Computed values

DFT-r2SCAN predicts that the neutral Va_Si defect in 3R-calcium disilicide [R-3m] (Si-rich limit) has a unrelaxed formation energy of 2.75 eV.
r²SCAN+rVV10 gives a neutral H vacancy in C20H12CuN2O4 [C2/c] (site 8f at 0.16 0.19 0.4, H-rich) a unrelaxed formation energy of 2.63 eV and a change of net moment of -1 μB.
DFT-r2SCAN predicts that a neutral O vacancy in Zn(OH)2 [P212121] (site 4a at 0.12 0.62 0.58, O-rich) has a unrelaxed formation energy of 5.63 eV and a change of net moment of 0.0 μB.
r²SCAN+rVV10 predicts that the neutral Va_Se defect in ordered ZnTe0.75Se0.25 [P-43m] (Se-rich limit) has a unrelaxed formation energy of 4.60 eV and a change of net moment of 0.0 μB.
DFT-r2SCAN predicts that the neutral Va_Ni defect in Ni15CuAl4 [P4/mmm] (Wyckoff 4i, x = 0, y = 0.5, z = 0.1, nickel-rich growth) has a unrelaxed formation energy of 1.64 eV and a change of net moment of -0.6 μB.
DFT-r2SCAN gives the neutral Va_Sc defect in ScNiGe [Pnma] (Sc-rich limit) a unrelaxed formation energy of 3.90 eV and a change of net moment of 0.0 μB.
DFT-r2SCAN gives the neutral Va_N defect in Al5C3N [P63/mmc] (N-rich limit) a unrelaxed formation energy of 5.22 eV.
DFT-r2SCAN gives the neutral Va_C defect in Nb7B4C4 [Immm] (Wyckoff position 4j (0.5, 0, 0.28), C-rich limit) a unrelaxed formation energy of 1.55 eV and a change of net moment of 0.0 μB.
DFT-r2SCAN predicts that the neutral Va_Hf defect in ordered Hf0.125Ti0.875N [Fm-3m] (Hf-rich limit) has a unrelaxed formation energy of 3.77 eV and a change of net moment of 0.0 μB.
DFT-r2SCAN gives a neutral Ge vacancy in hexagonal Mn3Ge [P63/mmc] (Ge-rich) (remark: ends as Mn on Ge's site beside a vacancy of Mn) a unrelaxed formation energy of 2.50 eV and a change of net moment of 2.4 μB.
DFT-r2SCAN predicts that a neutral Sr vacancy in rock-salt SrO [Fm-3m] (Sr-rich) has a unrelaxed formation energy of 9.11 eV and a change of net moment of 2 μB.
DFT-r2SCAN predicts that the neutral Va_Zn defect in La3Pd4Zn4 [Immm] (Zn-rich limit) has a unrelaxed formation energy of 1.35 eV and a change of net moment of 0.0 μB.
r²SCAN+rVV10 gives a neutral O vacancy in Sr4Bi2O [I4mm] (O-rich) a unrelaxed formation energy of 6.73 eV and a change of net moment of 0.0 μB.
DFT-r2SCAN predicts that the neutral Va_Mo defect in tetragonal molybdenum monoboride (Mo-rich limit) has a unrelaxed formation energy of 2.64 eV and a change of net moment of 0.0 μB.
DFT-r2SCAN predicts that a neutral Y vacancy in Y2Pd2In [P4/mbm] (Y-rich) has a unrelaxed formation energy of 3.55 eV and a change of net moment of 0.0 μB.
DFT-r2SCAN gives the neutral Va_Cu defect in YCuO3 [Pbcm] (Cu-rich limit) a unrelaxed formation energy of 5.55 eV and a change of net moment of 1 μB.